First-principles data

r2SCAN predicts that La2BiF2Cl [P4mm] has a formation energy of -2.92 eV/atom.

MACE-MPA-0 (machine-learned potential) gives Mg2Pt3Zn [R-3m, rhombohedral] a formation energy of -0.67 eV/atom.

vdW-DF-C09 predicts that Ba3Al2Sn2 [Immm] has a formation energy of -0.65 eV/atom.

PBE gives a 2D form of GaS a formation energy of -0.66 eV/atom.

PBE+U gives LuCoF6 [P4_2/mcm, tetragonal] a formation energy of -3.28 eV/atom.

LDA gives GaVCGe [P3m1, trigonal] (remark: doubtful: it includes the strain energy of another functional's geometry) a formation energy of 0.58 eV/atom.

r2SCAN+rVV10 gives LaRu3Sn2 [P6/mmm, hexagonal] (remark: doubtful: it includes the strain energy of another functional's geometry) a formation energy of -0.21 eV/atom.

r2SCAN predicts that ordered Sn0.5Ge0.5C6 [R3m, rhombohedral] (remark: doubtful: it includes the strain energy of another functional's geometry) has a formation energy of 0.89 eV/atom.

rev-vdW-DF2 gives MgPbO2 [P4/nmm, tetragonal] a formation energy of -1.87 eV/atom.

r2SCAN gives Au5Ag3Sn8 [P-3m1, trigonal] (remark: doubtful: it includes the strain energy of another functional's geometry) a formation energy of -0.08 eV/atom.

PBEsol predicts that V2GeO4F2 [Pnma, orthorhombic] has a formation energy of -2.28 eV/atom.

vdW-DF2 gives PbSnO3 [Pca2_1, orthorhombic] (remark: doubtful: it includes the strain energy of another functional's geometry) a formation energy of -1.36 eV/atom.

PBE gives NbCr3C4 [C2/m, monoclinic] (ferromagnetic) a formation energy of -0.05 eV/atom.

MACE-MPA-0 (machine-learned potential) gives Pd4PbSi [Pmmn] a formation energy of -0.38 eV/atom.

PBE+U predicts that Rb2LiVO4 [Cmc2_1, orthorhombic] has a formation energy of -2.38 eV/atom.

r2SCAN predicts that Ca2LaRuO6 [R-3] has a formation energy of -2.67 eV/atom.

r2SCAN predicts that ordered AlAs0.5Sb0.5 [R3m, rhombohedral] has a formation energy of -0.40 eV/atom.

PBEsol gives Ti3PtSi4 [Pm, monoclinic] a formation energy of -0.66 eV/atom.

PBEsol predicts that InGa2NSb2 [I-4m2, tetragonal] has a formation energy of 0.19 eV/atom.

PBE predicts that Pt2Cu3 [I4/mmm, tetragonal] has a formation energy of -0.07 eV/atom.

PBE+D3(BJ) predicts that TiMoTe4 [Pmn2_1, orthorhombic] has a formation energy of -0.40 eV/atom.

PBE predicts that SrCaW2O6 [P4/mmm, tetragonal] (remark: doubtful: it includes the strain energy of another functional's geometry) has a formation energy of -2.41 eV/atom.

PBE predicts that Lu2FeGa8 [P4/mmm, tetragonal] has a formation energy of -0.41 eV/atom.

PBEsol gives LaBi2AlO6 [R3, rhombohedral] (remark: doubtful: it includes the strain energy of another functional's geometry) a formation energy of -2.03 eV/atom.